{"formula": "HfO2", "sg": "Pca21", "case": "F on O's site next to La on Hf's site, charge -1, spin 1/2, on the O site with 3 Hf at a mean 2.10 Å, about C1 symmetry, nucleus: La with 7 O at 2.20 to 2.77 Å and 1 F at 2.47 Å, part of the defect, 3.82 Å from the atom with the most spin", "xc": "HSE06 hybrid DFT", "remark": "hardly checked against measurements for such a metal; this charge is never the stable one; the electron may be partly the host's own; the isotropic part lacks core polarization", "isotropic hyperfine constant a_iso of ¹³⁹La [MHz]": 2.75, "anisotropic ¹³⁹La hyperfine coupling constant b (A∥ = a + 2b) [MHz]": 0.80}
{"formula": "B grain boundary diffusion along the Σ9 (221)[1-10] symmetric tilt boundary in fcc Rh", "xc": "RPBE", "remark": "the same calculation in r2SCAN missed its lab check", "Q ∥ [1-10] (incl. any defect formation) [eV]": 0.34, "Q ∥ [11-4] (incl. any defect formation) [eV]": 2.18, "activation energy in the easiest direction minus the bulk value [eV]": -1.70, "Qgb,min − Q_bulk + E_seg [eV]": -2.62}
{"formula": "zinc-blende CdTe", "sg": "F-43m", "case": "Al interstitial", "xc": "DD-RSH-CAM", "remark": "a lower state may be missing; spin-orbit coupling matters here, and is left out; a charge may not be stable; the guest may have taken a host atom's site; this method missed its lab check", "(3+/2+) defect level above the top of the valence band [eV]": 1.03, "(3+/2+) defect level below the bottom of the conduction band [eV]": 0.93, "(2+/+) defect level above the top of the valence band [eV]": 1.13, "(2+/+) defect level below the bottom of the conduction band [eV]": 0.84}
{"formula": "wurtzite AlN", "case": "Al-site vanadium, charge +1, spin 1/2, about Cs symmetry, nucleus: Al with 4 N at 1.87 to 1.92 Å, 3.15 Å from the atom with the most spin, mean of 2 alike", "xc": "HSE06 hybrid DFT", "remark": "sensitive to the k-mesh; the isotropic part lacks core polarization", "²⁷Al isotropic hyperfine coupling constant [MHz]": 12.3, "²⁷Al dipolar hyperfine coupling b (A∥ = a_iso + 2b) [MHz]": 1.27}